DFT results

We ran PBEsol on Ti$_{2}$InN (No. 194) ((0001) biaxial strain, ε = +1.5%) and found that its average DOS within approximately ±0.2 eV of the Fermi level is 0.590 states/eV per atom, its strain energy is 3.244 meV/atom and its average in-plane normal stress (+ tensile, − compressive) is 2.488 GPa.

When TaHfC$_{2}$ (No. 12) is calculated with r²SCAN, the ΔH$_{f}$ is -1.0 eV/atom.

We ran rev-vdW-DF2 on Sn₂Zn₂TeSSe₂ (P3m1) and found that its atomic volume is 28 Å3/atom.

When Sb$_{2}$Ir$_{2}$O$_{7}$ (No. 227) is calculated with PBEsol, the reflectance at 589 nm is 20.09 %, the refractive index n (λ = 589 nm) is 2.002, the 589 nm extinction coefficient is 1.005, the refractive index n (λ = 193 nm) is 1.848 and the 193 nm extinction coefficient is 1.915.

When In$_{4}$MnPd$_{5}$ (No. 123) is calculated with PBEsol (remark: not the ground state; without LO-TO splitting), the highest Γ-point phonon frequency is 212 cm^-1.

When TaPtSe$_{3}$Te (No. 8) ((100) biaxial strain, ε = +2%) is calculated with r2SCAN+D3(BJ), the calculated band gap E$_{g}$ is 0.0 eV.

We ran vdW-DF3-opt2 on CsPdAu$_{3}$C$_{6}$N$_{6}$ (No. 149) (remark: doubtful: the average over energy may be far from the value at the Fermi level itself, and can even change the other way) and found that its average DOS within approximately ±0.4 eV of the Fermi level is 0.330 states/eV per atom.

We ran r2SCAN-L on CaScMn2Ge2 (P-3m1) and found that its average DOS within approximately ±0.2 eV of the Fermi level is 0.678 states/eV per atom, its spin polarization near the Fermi level is -57.18 % and its max. atomic spin moment m$_{s}$ is 3.490 Bohr magnetons.

We ran r²SCAN on Mo$_{3}$MnIr$_{4}$ (No. 65) (remark: doubtful) and found that its average DOS within approximately ±0.2 eV of the Fermi level is 0.727 states/eV per atom, its spin polarization near the Fermi level is -2.44 % and its max. atomic spin moment m$_{s}$ is 3.299 Bohr magnetons.

We ran PET-OMat-S (machine-learned potential) on Sc$_{3}$P$_{2}$Bi (No. 194) (-3% strain applied along the [0001] axis) and found that its strain energy is 8.041 meV/atom and its axial stress under uniaxial loading (tensile positive) is -3.768 GPa.

When Rb₂InBiI₆ (Fm3̄m) is calculated with r²SCAN, the atomic volume is 49 Å3/atom.

We ran PET-OMAD-S+D3(BJ) (machine-learned potential) on C$_{12}$H$_{16}$CdN$_{2}$S$_{8}$ (No. 12) and found that its ΔH$_{f}$ is 0.0 eV/atom.

When MnAu3 (Pm-3m) is calculated with r²SCAN (remark: not the ground state), the average DOS within approximately ±0.2 eV of the Fermi level is 0.382 states/eV per atom, the Fermi velocity averaged over the Fermi surface is 9.013 10⁵ m/s, the spin polarization near the Fermi level is -25.84 % and the max. atomic spin moment m$_{s}$ is 4.370 Bohr magnetons.

We ran PBEsol+DMFT on ruthenium tetraphosphide (No. 20) and found that its largest screened d-shell local moment in the paramagnetic phase is 0.041 Bohr magnetons and its maximum short-time (τ = 0) d-shell moment is 1.347 Bohr magnetons.

When FeNi4Zn2Sn (P4/mmm) is calculated with r²SCAN (remark: not the ground state; doubtful), the atomic volume is 13 Å3/atom.

We ran PET-MAD-S 1.6 (machine-learned potential) on Y5InN6 (P2/m) (remark: without LO-TO splitting) and found that its highest Γ-point phonon frequency is 575 cm^-1.

When Sm2YMn4Sn4 (Immm) is calculated with PBEsol, the average DOS within approximately ±0.4 eV of the Fermi level is 2.187 states/eV per atom, the spin polarization near the Fermi level is 47.22 % and the max. atomic spin moment m$_{s}$ is 5.646 Bohr magnetons.

When In8AsP3Sb4 (C2) is calculated with LAK, the electron effective mass m* is 0.05 m_e.

When A7 phosphorus (No. 166) ((0001) biaxial strain, ε = -3%) is calculated with HSE12s, the average DOS within approximately ±0.2 eV of the Fermi level is 0.152 states/eV per atom and the Fermi velocity averaged over the Fermi surface is 8.409 10⁵ m/s.

We ran PBEsol on MgY$_{2}$Pd$_{3}$ (No. 123) and found that its ΔH$_{f}$ is -0.8 eV/atom.

When Ga5Al3N5As3 (Pm) is calculated with r²SCAN, the atomic volume is 15 Å3/atom.

We ran PBEsol on Ta$_{3}$V$_{3}$In$_{2}$ (No. 107) and found that its lowest ω$_{opt}$(Γ) (< 0 if imaginary) is 90.65 cm^-1.

When AuPbBi (No. 156) (fixed AuSnBi cell) is calculated with r²SCAN, the calculated band gap E$_{g}$ is 0.0 eV.

We ran LAK on BaNiCu$_{2}$ (No. 160) and found that its average DOS within approximately ±0.2 eV of the Fermi level is 0.550 states/eV per atom and its Fermi velocity averaged over the Fermi surface is 5.067 10⁵ m/s.

When Zr$_{2}$SSe$_{3}$ (No. 2) is calculated with r2SCAN+D3(BJ), the ρ is 4.884 g cm⁻³, the average nearest-neighbour interatomic distance is 2.619 angstrom, the cell length a is 6.651 angstrom, the cell parameter along the b axis is 7.516 angstrom, the unit cell dimension c is 7.517 angstrom and the avg. NN distance at the Zr site (6 neighbors) is 2.658 angstrom.

When LaNa$_{2}$BiS$_{4}$ (No. 10) is calculated with MACE-MPA-0 (machine-learned potential), the G$_{Hill}$ is 21.32 GPa, the aggregate Young's modulus Y (VRH) is 53.70 GPa, the ν$_{VRH}$ is 0.260, the longitudinal wave velocity of the polycrystalline aggregate is 3.918 km/s, the v$_{t}$ (polycrystal) is 2.232 km/s and the elastic-constant Debye temperature T$_{D}$ is 251.5 K.

When a free-standing 2D crystal of Sn$_{2}$HfS$_{6}$ is calculated with WC, the calculated minimum vertical band gap is 1.432 eV.

When SiSn (No. 186) ((0001) biaxial strain, ε = +3%) is calculated with WC, the strain energy is 20.06 meV/atom and the average in-plane normal stress (+ tensile, − compressive) is 3.705 GPa.

We ran optB88-vdW on WVS4 (Cmm2) and found that its average DOS within approximately ±0.2 eV of the Fermi level is 0.518 states/eV per atom.

When Cd2Be4Se3Te3 (P3m1) (+2.4% biaxial strain in the (0001) plane, other dimensions held) is calculated with PET-OMAD-S (machine-learned potential), the strain energy is 9.692 meV/atom and the average in-plane normal stress (+ tensile, − compressive) is 2.682 GPa.

When CsHg$_{2}$InTe$_{4}$ (No. 23) is calculated with r²SCAN, the hole conductivity effective mass (directional harmonic mean) is 0.898 m_e, the G$_{Hill}$ is 6.73 GPa, the aggregate Young's modulus Y (VRH) is 16.99 GPa, the ν$_{VRH}$ is 0.262 and the longitudinal wave velocity of the polycrystalline aggregate is 1.906 km/s.

We ran r²SCAN on HfZrOsCo (No. 216) and found that its bulk elastic modulus is 182 GPa.